First-principles data

Calculations on an ordered monolayer of the thiol C12H26S (R-SH → RS* + ½ H2, R = dodecyl) on Co(0001) (clean surface) (5.44 molecules per nm², 2 per cell) with BEEF-vdW on rev-vdW-DF2 geometries (remark: not checked against measurements; uncertain by about 0.2 μB) yield a change in spin moment of the ferromagnetic slab upon adsorption of -0.4 μB per molecule.